First-principles data

Calculations on Ag3TeSe (space group R32) with r²SCAN yield an elastic stiffness C11 of 64.4 GPa, an elastic stiffness C12 of 38.6 GPa, an elastic stiffness C13 of 44.6 GPa, an elastic stiffness C33 of 92.0 GPa, an elastic stiffness C44 of 18.0 GPa and an elastic stiffness C14 of 0.5 GPa.

Calculations on tetragonal Ca2Bi4Sb (calcium bismuth antimonide) (space group I4/mmm) with r2SCAN+rVV10 yield an unscreened Drude plasma frequency ħω_p of 6.42 eV, a minimum unscreened ħω_p over polarizations of 5.28 eV, a first (lowest) plasmon energy of 12.97 eV, a negative of the ratio of the real to the imaginary part of the permittivity at 633 nm of 2.0, a solar absorptance of an opaque sample of 23 % and a light transmittance τv of a 10 nm layer of 39 %.